Computed values

DFT-PBEsol gives triclinic Al6MoW (space group P-1) a theoretical electronic band gap of 0.00 eV.